Simulation summary

Compound	Symmetry	Case	Functional	Remark	Result
attack by HF2⁻(aq) on the SiON model cluster Si(OSiH3)2(NH2)-OSiH3 with rupture of the Si–O bond	-	3 extra explicit H2O, [etchant] = 1 M, associative pathway	B3LYP-D4/C-PCM	this method missed its lab check; probably overstates the barrier, as another protonated group would leave first	Gibbs energy rise at 25 °C (between the two points that set ωB97M-V's barrier) 68.1 kJ/mol
one Cu ad-atom on Cu(100), θ_O = 1/4	-	-	r2SCAN+rVV10	this method missed its lab check on metal adatoms; the added element's arrangement is assumed	adsorption energy from the free atom (negative if bound) -3.093 eV
theta-Al2O3	-	Mg dopant on an Al site, minimum-energy configuration at every charge state	HSE06	the supercell may bias an open shell's anisotropy; not checked against measurements	slope of the formation energy with tensile biaxial strain in the (001) plane (charge 0) -123 meV/%; slope of the formation energy with tensile strain under uniaxial stress along [100] (charge 0) -25 meV/%
diamond cubic Si	Fd-3m	interstitial Ti, net spin 2 μB at charge +2 and 3 μB at charge +1	DD-r2SCAN	this level is far from its measurements; such values missed their lab check	emission width at 0 K (electron capture at charge +2) 0.10 eV
uncovered (111) face of CoSi2 with a terminal silicon–cobalt–silicon trilayer	-	surface Co atom (bonded to 7 Si, and to C of the adsorbate; 0.5 Å below the adsorbate-free surface's top heavy atom) beside reacted CF2 (split into CF (on Co and Si) and F (on Si)), adsorbed at an areal density of 0.91/nm²	PBEsol ΔSCF on r2SCAN+rVV10 geometries	its lab check passed, but had no case like this; its calibration, in a metal, may not carry over; other products may be lower	core-level Co 2p3/2 binding energy (from the Fermi level, calibrated to one measured line) 778.38 eV
hydroxylated (-111) face of monoclinic-phase HfO2 with singly coordinated OH at 2.3 nm⁻² and bridging OH at 2.3 nm⁻²	-	band of the C-O stretch of CO bonded to Mo (the higher in wavenumber of 2 such; one mode per cell) at the reacting site after the step Mo(CO)6 → Mo(CO)5* + CO, 1.3 nm² supercell	PBEsol	such values missed their lab check in r2SCAN+rVV10; the product may have lower forms	harmonic wavenumber 2084 cm-1
amorphous In-Ga-Zn-O (In:Ga:Zn = 2:3:1)	-	O atom (neighbours Ga at 1.81 Å (which has 4 O), Ga at 1.87 Å (3 O), In at 2.24 Å (5 O); 2.45 Å from the defect) at an O vacancy holding one H (charge +1; as H on metal; the missing O was bonded to 2 In and 1 Ga; nearest metals Ga at 1.7 Å, In at 2.1 Å, In at 3.3 Å, In at 3.5 Å and Ga at 3.6 Å)	r2SCAN	not checked against measurements; a learned potential made the glass; without the cell's charged background, about 0.2 eV higher per unit of positive charge; with the core hole its sign may differ	initial-state O 1s binding-energy shift (relative to its element's mean in the defect-free film) 0.30 eV; initial-state O 1s binding-energy shift (relative to the same atom without the defect) 0.31 eV
monoclinic InGaZnO4	P2/m	vacancy-H pair (V_Zn–H_i), Ga and Zn ordered in rows, charge 0, spin 1/2, about C1 symmetry, nucleus: O with 2 Ga at 1.86 to 2.11 Å and 2 Zn at 2.03 Å, 2.69 Å from the atom with the most spin	DD-PBE0 on HSE06 geometries	this charge is never the stable one	isotropic ¹⁷O hyperfine coupling a -3.18 MHz; axial ¹⁷O hyperfine coupling b (A∥ = a + 2b) -6.74 MHz; quadrupole coupling eQVzz/h of ¹⁷O -2.72 MHz; net spin on the atom (in its Voronoi cell) 0.034 electrons
gaseous InF3(thf)	-	name: trifluoro(tetrahydrofuran)indium	ωB97M-V//ωB97X-D3(BJ)	-	change in the cation's energy on relaxing from the neutral's geometry (the cation is rearranged) -1.68 eV; change in the anion's energy on relaxing from the neutral's geometry (the anion is in loosely held pieces) -1.46 eV
homogeneous gas-phase silylation step RuOF4 + SiH4 → RuO(SiH3)F3 + HF	-	-	ωB97X-D3(BJ)	a species has a lower, rearranged form	Ru-Si distance (new bond in the first product) 2.41 Å; Ru-Si Mayer bond order (new bond in the first product) 0.81; Hirshfeld charge on the Ru in the first product 0.77 e
hydroxylated monoclinic ZrO2(-111), with 4.5 bridging OH per nm²	-	reaction O-H* + Hf(NEtMe)4 → O-Hf(NEtMe)3* + HNEtMe (Hf(NEtMe)4 = tetrakis(ethylmethylamido)hafnium), 1.33 nm² cell	r2SCAN+rVV10	this method missed its lab check on barriers; includes a rearrangement of the surface	activation barrier (from the adsorbed state) 0.30 eV
methylated amorphous SiO2 (a model of SiOCH), with 2.8 Si-CH3 and 1.4 OH per nm²	-	reaction O-H* + Si(nPr)Cl3 → O-Si(nPr)Cl2* + HCl (Si(nPr)Cl3 = trichloro(propyl)silane), 1.45 nm² cell	rev-vdW-DF2//r2SCAN+rVV10	not checked against measurements; one patch of a glass that a learned potential made; the slab may have a lower form	reaction energy (from the separated reactants to the adsorbed products) -0.80 eV; reaction energy (from the separated reactants to the separated products) -0.53 eV; desorption energy of the gaseous product 0.28 eV
decomposition of adsorbed CCHCHCCHCO to adsorbed CHCCHCHC and adsorbed CO on the Rh(211) surface	-	-	rev-vdW-DF2	-	C-C distance in the transition state (breaking bond) 1.73 Å; magnitude of the transition state's imaginary frequency (rigid slab) 324 cm-1; net Bader charge on the adsorbate in the transition state -0.88 e; zero-point correction to the forward barrier -0.06 eV
adsorption of SiH4 on fluorinated wurtzite ZnO(0001) carrying 5.6 bridging F per square nanometre	-	intact molecule, surface coverage 0.92 nm^-2	r2SCAN+rVV10	not checked against measurements; the slab has an unscreened polarization field; a bond of the surface opens	adsorption energy (negative if bound) -0.51 eV
Co/Si-terminated CoSi(100) with one Si atom 0.6 Å below the surface replaced by Ti	-	-	r2SCAN+rVV10 on rescaled rev-vdW-DF2 geometries	the same calculation in rev-vdW-DF2 missed its lab check on pure metals; the slab may have a lower magnetic state; the clean slab may be magnetic	substitution energy (Ti taken from solid Ti, Si returned to solid Si) -0.02 eV
otherwise H-covered Si(001)-(2×1) with SB steps (rebonded)	-	reaction CH3* + H* → CH4(g) (recombinative desorption) at the two atoms of the upper terrace's last dimer (Si-CH3 and Ge-H), surface cell area 4.73 nm²	HSE06-D3(BJ)//r2SCAN+rVV10 with a CCSD(T) cluster correction	not checked against measurements	reaction energy (to the separated products) 1.54 eV; reaction energy (to the adsorbed products, before desorption) 1.38 eV; desorption energy of the gaseous product 0.17 eV